Simulation summary

crystal & system & method & contribution of nickel 3d atomic orbitals to the molecular orbital holding the excess electron in the relaxed anion [%] & contribution of iodine 5p atomic orbitals to the molecular orbital holding the excess electron in the relaxed anion [%] & RMS radius of the excess-electron orbital in the relaxed anion [Å] \\
\hline
gaseous NiI2 & name: nickel diiodide & ωB97M-V//ωB97X-D3(BJ) & 86 & 13 & 1.3 \\